Computed values

When the hafnium nitride Hf5N2 [C2/c, monoclinic] (start: PBEsol) is calculated with G0W0@PBEsol, the lifetime of electrons at 2 eV by G0W0 from PBEsol is 4.6 fs, the inelastic mean free path of electrons at 2 eV by G0W0 from PBEsol is 1.0 nm, the lifetime of holes at 2 eV by G0W0 from PBEsol is 2.5 fs, the inelastic mean free path of holes at 2 eV by G0W0 from PBEsol is 0.53 nm and the inelastic mean free path of electrons at 5 eV by G0W0 from PBEsol is 0.4 nm.
We ran G0W0@PBEsol on InTi4N3 [P63/mmc] (start: PBEsol) and found that its lifetime of electrons at 2 eV by G0W0 from PBEsol is 4.2 fs, its inelastic mean free path of electrons at 2 eV by G0W0 from PBEsol is 0.8 nm, its lifetime of holes at 2 eV by G0W0 from PBEsol is 5.7 fs, its inelastic mean free path of holes at 2 eV by G0W0 from PBEsol is 2.4 nm and its inelastic mean free path of electrons at 5 eV by G0W0 from PBEsol is 0.3 nm.
When Ag2Au3 intermetallic [P4/m, tetragonal] (start: PBEsol) is calculated with G0W0@PBEsol, the lifetime of electrons at 2 eV by G0W0 from PBEsol is 16.4 fs, the inelastic mean free path of electrons at 2 eV by G0W0 from PBEsol is 22.7 nm and the inelastic mean free path of electrons at 5 eV by G0W0 from PBEsol is 4.08 nm.
When VPt3 intermetallic [Pm-3m, cubic] is calculated with G0W0@PBEsol, the lifetime of electrons at 2 eV by G0W0 from PBEsol is 1.5 fs, the inelastic mean free path of electrons at 2 eV by G0W0 from PBEsol is 0.8 nm, the inelastic mean free path of electrons at 5 eV by G0W0 from PBEsol is 1.3 nm, the lifetime of holes at 2 eV by G0W0 from PBEsol is 5.2 fs, the inelastic mean free path of holes at 2 eV by G0W0 from PBEsol is 2.1 nm and the ratio of majority to minority electrons' paths at 2 eV by G0W0 from PBEsol is 4.4.